CaCrLaO6Ti (#7) by Boltzmann equation in r2SCAN+U (remark: without scattering by spins) => r2SCAN+U Boltzmann-transport phonon thermal conductivity anisotropy factor (highest/lowest direction) at T = 600 K 1.04, κ_lat along the lowest-conductivity axis (T = 600 K, BTE, r²SCAN+U) 2.72 W m⁻¹ K⁻¹, average lattice thermal conductivity at 600 K (r2SCAN+U) 2.77 W m⁻¹ K⁻¹
O4VZr (#13) by Boltzmann equation in r2SCAN+U (remark: without scattering by spins) => r2SCAN+U Boltzmann-transport phonon thermal conductivity anisotropy factor (highest/lowest direction) at T = 600 K 1.61, κ_lat along the lowest-conductivity axis (T = 600 K, BTE, r²SCAN+U) 3.41 W m⁻¹ K⁻¹, average lattice thermal conductivity at 600 K (r2SCAN+U) 4.57 W m⁻¹ K⁻¹